DFT results

At the DFT (LDA) level, Ca4 O3 Se1 (space group #221) (remark: doubtful: the cell and its end members may not have kept one structure) shows an alloy formation enthalpy from the Fm-3m parent compounds CaO and CaSe of 406.6 meV/atom.